| Compound | Space group | Functional | Spontaneous magnetization [T] | P(E$_F$) [%] |
|---|---|---|---|---|
| Mn4Fe2SnSi | P-4m2 | r2SCAN | 0.028 | 16 |